{"compound": "amorphous SiO2 with 4.1 × 10¹⁴ F atoms/cm²", "system": "etch step (*O)2SiF2 + HF(g) + H2O(g) → (*O)SiF3 + *OH + H2O(g) (HF breaking the Si-O back bond, with H2O as the proton's relay), site: Si, initial bonds: F 1.56 Å, F 1.58 Å, O 1.60 Å, O 1.61 Å, bond broken: 1.61 Å, cell area: 1.45 nm²", "method": "transition-state theory on rev-vdW-DF2//r²SCAN+rVV10", "remark": "r2SCAN+rVV10 missed its lab check on barriers; one patch of a glass that a learned potential made; one site of one small amorphous model; the products lie above the transition state; the surface is metastable, as it has a lower form", "log10 of the rate constant of crossing the barrier in s⁻¹ (from the adsorbed state, 25 °C)": 4.7, "log10 of the rate constant of crossing the barrier in s⁻¹ (from the adsorbed state, 250 °C)": 7.2, "log10 of the rate constant of crossing the barrier in s⁻¹ (from the adsorbed state, 600 °C)": 8.5}
{"compound": "otherwise H-passivated Si(001)-(2 × 1) surface", "system": "reaction GeH3Cl(g) → GeH3* + Cl* (dissociative adsorption) at the two atoms of one dimer (bare Si and bare Si), in-plane supercell area of 2.36 nm²", "method": "transition-state theory on rev-vdW-DF2//r²SCAN+rVV10", "remark": "r2SCAN+rVV10 missed its lab check on barriers", "log10 of the rate constant of crossing the barrier in s⁻¹ (from the adsorbed state, 800 °C)": 11.8, "log10 of the rate constant of crossing the barrier in s⁻¹ (from the adsorbed state, 1000 °C)": 11.9}